{"compound": "BaSrRu2O6", "space_group": "Amm2", "system": "+1% biaxial strain in the (010) plane, other dimensions held", "method": "DFT-PBEsol", "mean distance to the nearest neighbour [Å]": 2.118, "shortest distance from Ru to its first shell of neighbours [Å]": 1.947, "longest distance from Ru to its first shell of neighbours [Å]": 2.044}
{"compound": "Pb2SnTiO6", "space_group": "No. 107", "method": "rSCAN", "energy of formation [eV per atom]": -2.13}
{"compound": "NbC", "space_group": "P-6m2", "system": "on the lattice of NbN", "method": "DFT (LDA)", "density of states within about 0.2 eV of the Fermi level [states/eV per atom]": 0.688, "mean Fermi velocity [10⁵ m/s]": 4.270}
{"compound": "GeSi4", "space_group": "No. 160", "system": "+2% uniaxial strain along [0001]", "method": "DFT-PBEsol", "calculated band gap [eV]": 0.34, "experimental value": "Si0.8Ge0.2 (alloy, amorphous): optical gap 1.62 eV (film, hydrogenated (a-Si1-xGex:H), glow discharge)"}